Calculated properties

Compound	Symmetry	Functional	Electron effective mass m* [mₑ]
ZnGa₂SnN₄ (zinc gallium tin nitride)	#82	mBJ	0.19